{"formula": "a Ge dangling bond (backed by three Ge) near the interface of nitrided GeO2 on Ge(001)", "case": "0.9 Å into the Ge from interface 2", "xc": "HSE06", "remark": "one site in one model; shallow levels aren't counted", "q(EF = E_VBM), Ge [e]": 0.00, "defect charge state with the Fermi level at the Ge conduction band edge [e]": -1}